crystal & space group & method & volume per atom [Å³/atom] \\
\hline
tetragonal AlHfSc2C & P4/mmm & SCAN+rVV10 & 17.7 \\
cubic Ga4InMgSe8 & F-43m & WC & 23.3 \\
monoclinic SnCdAg2Se2S2 & Pm & HSE & 26.8 \\
rhombohedral Ag2CuSr3As3 & R32 & HSE & 24.6 \\